- ordered MoSi0.5Ge1.5 in Pm, biaxially strained by +3% in the (001) plane, cell otherwise fixed: GGA-PBEsol density of states within about 0.4 eV of the Fermi level 0.146 states/eV per atom, energy relative to the unstrained cell 32.60 meV/atom, mean in-plane stress, positive in tension 10.91 GPa
- As3GaY2 in Cmcm, pressure: 6 GPa: RPBE density of states within about 0.4 eV of the Fermi level 0.193 states/eV per atom
- Nb4AlC3 in P63/mmc, at 8 GPa: LDA density of states within about 0.4 eV of the Fermi level 0.284 states/eV per atom
- FeS6Ta3 in P6322, ferromagnetic: PW91 density of states within about 0.4 eV of the Fermi level 0.377 states/eV per atom, spin polarisation near the Fermi level 6.13 %, largest spin moment on one atom 0.607 μB
- Mo3NbTe8 in Pm: LDA density of states within about 0.4 eV of the Fermi level 0.354 states/eV per atom
- filled skutterudite CaFe4Sb12: GGA-PBEsol density of states within about 0.4 eV of the Fermi level 0.531 states/eV per atom, spin polarisation near the Fermi level -54.28 %, largest spin moment on one atom 0.528 μB
- Hf2TiWO8 in Pmmm, +1.6% uniaxial strain along [100]: GGA-PBEsol density of states within about 0.4 eV of the Fermi level 0.383 states/eV per atom, spin polarisation near the Fermi level 24.69 %, largest spin moment on one atom 0.625 μB, energy relative to the unstrained cell 2.959 meV/atom, uniaxial stress, positive in tension 5.173 GPa
- ordered Mg0.5Cd0.5C6 in P6/mmm: r²SCAN (remark: doubtful) density of states within about 0.4 eV of the Fermi level 0.133 states/eV per atom
- TaNbP2 in Pmm2, Pmm2 order with 25% unlike pairs: RPBE density of states within about 0.4 eV of the Fermi level 0.225 states/eV per atom
- BN2Sb in P3m1: PBE+D2 density of states within about 0.4 eV of the Fermi level 0.189 states/eV per atom
- beta-Co, without spin polarization: GGA-PBEsol density of states within about 0.4 eV of the Fermi level 2.166 states/eV per atom, energy relative to the ferromagnetic start 128.8 meV per Co atom
- S8Sn2VW in C2/m, -0.75% uniaxial deformation along [010]: LDA density of states within about 0.4 eV of the Fermi level 0.474 states/eV per atom
- Hf2NbO8Zr in Pmm2, -1.2% uniaxial deformation along [001]: GGA-PBE (remark: doubtful) density of states within about 0.4 eV of the Fermi level 0.253 states/eV per atom
- C3HfTa2 in P2/m: GGA-PBEsol density of states within about 0.4 eV of the Fermi level 0.279 states/eV per atom
- As6SbSn5 in Cm, with the lattice vectors of Bi5SbAs6: LDA density of states within about 0.4 eV of the Fermi level 0.444 states/eV per atom
- Pt3Te8V in P2/m: PBE+D3(BJ) density of states within about 0.4 eV of the Fermi level 0.470 states/eV per atom, spin polarisation near the Fermi level 32.38 %, largest spin moment on one atom 1.841 μB
- Mn2Se4Zn in Fd-3m, +1% uniaxial deformation along [001]: GGA-PBE density of states within about 0.4 eV of the Fermi level 0.521 states/eV per atom, spin polarisation near the Fermi level 28.77 %, largest spin moment on one atom 3.623 μB
- C7Ta4Ti2W in Cm: r2SCAN+rVV10 density of states within about 0.4 eV of the Fermi level 0.298 states/eV per atom
- Ru2Si in Pnma, with the lattice vectors of Ni2Si: r²SCAN density of states within about 0.4 eV of the Fermi level 0.549 states/eV per atom
- CrTiCN in Cm, -2.4% biaxial strain in the (001) plane: GGA-PBEsol density of states within about 0.4 eV of the Fermi level 0.450 states/eV per atom, largest spin moment on one atom 1.346 μB, energy relative to the unstrained cell 21.10 meV/atom, mean in-plane stress, positive in tension -15.61 GPa
- Co12TaTiW2 in Amm2, -0.75% equibiaxial strain in (001): GGA-PBEsol density of states within about 0.4 eV of the Fermi level 0.958 states/eV per atom, energy relative to the unstrained cell 2.401 meV/atom, mean in-plane stress, positive in tension -4.489 GPa
- Co2Nb3NiRu6 in Pmm2: r²SCAN density of states within about 0.4 eV of the Fermi level 0.954 states/eV per atom
- SnMoSe4 in P-3m1: optB88-vdW density of states within about 0.4 eV of the Fermi level 0.314 states/eV per atom
- Pt6STe5 in Cm, shear strain of +3.6% between the [100] and [010] directions: GGA-PBE density of states within about 0.4 eV of the Fermi level 0.467 states/eV per atom
- C5PbSi5Sn in P3m1, biaxially strained by +1.6% in the (0001) plane, cell otherwise fixed: rev-vdW-DF2 density of states within about 0.4 eV of the Fermi level 0.138 states/eV per atom, energy relative to the unstrained cell 9.116 meV/atom, mean in-plane stress, positive in tension 6.515 GPa
- Sn3Sb4 in Fd-3m, at 3 GPa: r²SCAN density of states within about 0.4 eV of the Fermi level 0.584 states/eV per atom
- CoFe3Ni5Pt3 in Pmmm: revPBE density of states within about 0.4 eV of the Fermi level 0.866 states/eV per atom, spin polarisation near the Fermi level -51.63 %, largest spin moment on one atom 2.989 μB
- Al4C5HfZr in R3m, -0.8% equibiaxial strain in (0001): GGA-PBE density of states within about 0.4 eV of the Fermi level 0.155 states/eV per atom, energy relative to the unstrained cell 2.205 meV/atom, mean in-plane stress, positive in tension -3.797 GPa
- HfNbO4 in Pc: GGA-PBE density of states within about 0.4 eV of the Fermi level 0.421 states/eV per atom
- ZrFeH2 in Cmcm: GGA-PBE density of states within about 0.4 eV of the Fermi level 0.455 states/eV per atom, largest spin moment on one atom 1.592 μB
- CNZr2 in P-1: GGA-PBEsol density of states within about 0.4 eV of the Fermi level 0.257 states/eV per atom
- MoSi8Ti2Zr in C222: r²SCAN density of states within about 0.4 eV of the Fermi level 0.324 states/eV per atom